DFT results

With r²SCAN shifted to the HSE06 gap, we obtain for Rb2Cu2ThS4 (space group C2/m) a refractive index at 589 nm normal to the ab plane of 2.29, a refractive index n along [010] at λ = 589 nm of 2.50 and a refractive index n along [100] at λ = 589 nm of 2.61.